Calculated properties

scheelite-type LiBiF₄, Cl_F, 1 in 16 by HSE06 => substitution energy 2.5 eV
Au3In2Bi in Cmcm, (010) surface, 3.8 Å film by HSE06 (remark: doubtful: it includes the strain energy of another functional's geometry) => surface energy 0.5 J/m²
Mg2Pb3S3Se2 in R3m, (11-20) surface, 6.0 Å film by AM05 (remark: doubtful: it includes the strain energy of another functional's geometry) => surface energy 0.6 J/m²
ramsdellite TiO₂ in Pnma, #62, Te_Ti, 1 in 16 by r2SCAN0 => calculated widest gap near the Fermi level 3.886 eV, calculated gap between filled and empty levels 3.886 eV; vs experiment: undoped TiO2 (phase not stated): band gap = 3.2 eV (bulk)
CrPd2Au in P4/mmm, W substituting for Cr, 1 in 8 by PBEsol => density of states within about 0.4 eV of the Fermi level 0.771 states/eV per atom, spin polarisation near the Fermi level 77.54 %, net spin moment of the cell 25.67 μB, largest spin moment on one atom 3.403 μB
Ag₂CuPS₄ in I4̄, #82, (100) surface, 11.1 Å film by HSE06 => calculated smallest direct gap 2.974 eV
Hf₂ZrNbN₄ in I4̄m2, #119, (100) surface, 6.7 Å film by PBEsol => density of states within about 0.2 eV of the Fermi level 0.436 states/eV per atom
RbIF in I4/mmm, #139, (001) surface, 10.3 Å film by HISS+SOC (remark: doubtful: it includes the strain energy of another functional's geometry) => surface energy 1.3 J/m²